Simulation summary

crystal; space group; system; functional; mean density of states in a window of roughly ±0.4 eV centred on E_F [states/eV per atom]
Sc4IrCo2; R-3m; neutral Ir-on-Sc antisite (11-fold site), 28-atom cell; HSE06; 0.448